According to EAM (force field), Pd₂Pt₂NiCu₃ (space group P4mm, No. 99) (1:1 superlattice) has an elastic Debye temperature of 275.7 K.
According to PET-MAD-S 1.6 (machine-learned potential), HfV₂As (space group Cmcm, No. 63) has a volume of 15.8 Å³/atom.
At the r2SCAN-L level, W2IrPt (space group Pmm2) (1 + 1 superlattice) (remark: doubtful: it includes the strain energy of another functional's geometry) shows a formation energy of -0.23 eV/atom.
At the HSE06 hybrid DFT level, BaCo₃Pb₂ (space group P6/mmm, No. 191) (remark: doubtful: the cell isn't fully relaxed) shows a calculated band gap of 0.00 eV.